DFT results

Calculations on Zn3PCl3 in Pm with DFT-HSE06 yield a formation energy from the elements of -0.95 eV per atom.